Computed values

CrNpO<sub>6</sub>H<sub>2</sub> in P-1 was studied in r2SCAN+U, where its ΔE<sub>f</sub> equals -1.99 eV atom⁻¹. Within r2SCAN+U, MnRb<sub>3</sub>F<sub>7</sub> in P4/mbm is found to have a Bader partial charge averaged over Rb sites of 0.92 e, a Bader partial charge averaged over Mn sites of 2.26 e and a Bader partial charge averaged over F sites of -0.72 e.